Sr2NiGa [R3m]; r²SCAN+rVV10; E_f: -0.27 eV atom⁻¹
NaSmSe2 [R-3m]; G₀W₀@r²SCAN (remark: 4f levels left out); calculated electronic energy gap Eg in the G0W0 approximation: 3.28 eV
YIn11Mo12O48 [Cmmm]; r²SCAN+U; ρ_calc: 6.22 g/cm3; ΔE vs. competing phases: 21 meV/atom
SrLa4Si3O13 [P-3], treated as non-magnetic; r²SCAN; E_f: -3.57 eV atom⁻¹